Computed values

InGaZnO4 with an amorphous structure, O atom (bonded to 2 Ga and 2 Zn; 3.02 Å from the defect) at an O vacancy (charge +2; the missing O was bonded to 1 In, 2 Ga and 1 Zn; nearest metals In at 2.3 Å, Zn at 2.3 Å, Ga at 2.4 Å, Ga at 2.7 Å and Ga at 2.9 Å)
functional: HSE06 on r2SCAN geometries
remark: such values missed their lab check; a learned potential made the glass; includes a lasting rearrangement of the glass
NQCC C_Q for ¹⁷O: -2.27 MHz